With PBEsol, we obtain for a (10-10)-oriented surface of hexagonal Nb2CrFe3 [P63/mmc, No. 194] (4.2 Å thick) a D(E) averaged from about 0.2 eV below to about 0.2 eV above E_F of 1.445 states/eV per atom, a degree of spin polarisation around E_F of -21.42 % and a largest local magnetic moment (spin contribution) of 2.071 Bohr magnetons. Calculations on a (10-11) film of Co2PdNi2 (about 9 Å thick (on the ordered crystal's own axes)) with r²SCAN yield a D(E) averaged from about 0.2 eV below to about 0.2 eV above E_F of 1.030 states/eV per atom, a degree of spin polarisation around E_F of -69.70 % and a largest local magnetic moment (spin contribution) of 2.031 Bohr magnetons.